First-principles data

## BaFe2TiO6 [#146], +1% axial strain in the [0001] direction
r2SCAN results
volume: 11.8 A^3/atom